Ru3Rh4 [C2/m], (100) surface, 4.5 Å film / PET-OMAD-S (machine-learned potential) / specific surface energy: 2.78 J/m²
ScZrGa2Ge2 [Amm2], (010) surface, 7.7 Å film / DFT (LDA) (remark: doubtful: it includes the strain energy of another functional's geometry) / specific surface energy: 1.52 J/m²
InGaS2 [R3m, no. 160], 2D sheet, 2 monolayers / DFT (LDA) / theoretical direct gap E_g,dir: 1.450 eV
GaAlN2 [P3m1, no. 156], (11-20) facet, film thickness 7.9 Å / PBE+D3(BJ) (remark: doubtful: it includes the strain energy of another functional's geometry) / specific surface energy: 2.42 J/m²
TiS2, vanadium on the Ti site in a sheet, 1 out of 12 / DFT (LDA) (remark: doubtful: the moment doesn't fit the electron count, so bands are partly filled on this k-mesh) / M_tot per cell: 0.656 μB / maximum spin magnetic moment on a single atom: 0.354 μB
Li3GaIn2O6 [C2/m, no. 12] / MACE-MPA-0 (machine-learned potential) / ΔE_f: -1.91 eV/atom
LuSc2N3 [P-3m1, no. 164] / DFT-PBE / DOS within ~0.2 eV of E_F: 0.031 states/eV per atom
In3GaSe3S [P3m1, no. 156], Ge on the Ga site, 1 out of 4 / PBE+D3(BJ) (remark: doubtful: the moment doesn't fit the electron count, so bands are partly filled on this k-mesh) / M_tot per cell: 0.735 μB / maximum spin magnetic moment on a single atom: 0.078 μB